crystal	symmetry	system	theory	remark	result
chalcopyrite CdSiAs2	I-42d	-	HSE06	-	atomic volume 23.9 Å^3/atom
ordered In0.5Ga0.5S0.5Se0.5	P3m1	sheet, 4-layer	rVV10	-	energy of cleavage 0.34 J m-2
Sc6RuBi2	P-62m	neutral Ru-on-Bi antisite, 27-atom cell, from the pure elements	BEEF-vdW	doubtful: it includes the strain energy of another functional's geometry	E_f 0.75 eV
NaCaP(110) surface	F-43m	4.7 Å slab	sX-LDA	-	calculated direct band gap 1.583 eV